{"formula": "Zr₃Ge₂As(001) slab", "sg": "I4̄m2, No. 119", "xc": "r²SCAN", "vacuum work function [eV]": 4.28}
{"formula": "Sc2HfTe2", "sg": "I4/mmm", "case": "(001) surface", "xc": "r²SCAN+rVV10", "vacuum work function [eV]": 4.40}